Simulation summary

Within r²SCAN+rVV10, monoclinic Cu2NiN2F4 (#10) is found to have a density of 4.45 g/cc, a ΔE vs. competing phases of 80 meV atom⁻¹ and a cohesive energy per atom of 4.23 eV/atom.

Within DFT (r2SCAN), the (001) surface of orthorhombic Y2RhSb (#62) is found to have an E_vac − E_F of 3.0 eV.

Experiment gives ZnAl2O4 (Fd-3m) a density of 4.6083 g/cm³ (gahnite, X-ray density). gahnite (ZnAl2O4) was studied in DFT (r2SCAN), where its density equals 4.62 g/cc, its ΔE vs. competing phases equals -66 meV atom⁻¹ and its cohesive energy per atom equals 5.76 eV/atom.

Zr2InB2 (P-6m2) was studied in DFT (r2SCAN), where its elastic shear modulus equals 104.8 GPa and its Young modulus equals 253 GPa.

SnNbO3F (P21/c) was studied in hybrid DFT (HSE06), where its computed minimum direct band gap equals 2.99 eV, its density equals 5.37 g/cc and its ΔE vs. competing phases equals 17 meV atom⁻¹.

Within DFT (r2SCAN), the (0001) surface of hexagonal HfNbMn3Ge (#186) is found to have an E_surf of 2.4 J m-2.

Within DFT (r2SCAN), orthorhombic SrLa (#57) (remark: the magnetic order is undecided) is found to have a maximum atomic magnetic moment μ_max of 0.11 Bohr magnetons, a μ_0M of 0.01 T and an absolute value of the spin polarization at E_F of 7 %.

tetragonal InSbO4 (#109) (no spin) was studied in DFT (r2SCAN), where its mean atomic volume equals 12 Å3/atom.